DFT results

Co$_{2}$GeSe$_{3}$ (space group P2$_{1}$, #4) | DFT-r2SCAN | net magnetic moment μ 0.00 μB/atom
In2Se2S (space group I41/amd) | r2SCAN+rVV10 | net magnetic moment μ 0.00 μB/atom
CaMnTeO$_{6}$ (space group P312, #149) | DFT-r2SCAN | net magnetic moment μ 0.00 μB/atom
Pt$_{2}$AuCd$_{3}$ (space group P4/mmm, #123) | DFT-r2SCAN | net magnetic moment μ 0.00 μB/atom
SrCaRe$_{2}$O$_{6}$ (space group P2$_{1}$/m, #11) | DFT-r2SCAN | net magnetic moment μ 0.00 μB/atom
ScBe2C2 (space group P-3m1) | DFT-PBE | net magnetic moment μ 0.00 μB/atom
YMnAl (space group R$\bar{3}$m, #166) | DFT-r2SCAN (remark: the magnetic order is undecided) | net magnetic moment μ 0.00 μB/atom
Na$_{2}$BaO$_{2}$ (space group C2/c, #15) | DFT-HSE06 | net magnetic moment μ 0.00 μB/atom
KScSe$_{2}$ (space group R$\bar{3}$m, #166) | DFT-PBE | net magnetic moment μ 0.00 μB/atom
Ag$_{2}$CrReO$_{6}$ (space group R$\bar{3}$, #148) | r2SCAN+U | net magnetic moment μ 0.00 μB/atom
TlFeF6 (space group Fm-3m) | DFT-r2SCAN | net magnetic moment μ 0.00 μB/atom
Pb$_{2}$Cl$_{3}$F (space group P2/c, #13) | DFT-HSE06 | net magnetic moment μ 0.00 μB/atom
MoMnP (space group Pnma, #62) | DFT-r2SCAN | net magnetic moment μ 0.00 μB/atom
TiCoAs (space group Pnma, #62) | DFT-r2SCAN | net magnetic moment μ 0.00 μB/atom
Cd$_{2}$P$_{3}$Cl (space group C2/c, #15) | DFT-PBE | net magnetic moment μ 0.00 μB/atom
CdSi4P4Cl2 (space group P-3m1) | r2SCAN+rVV10 | net magnetic moment μ 0.00 μB/atom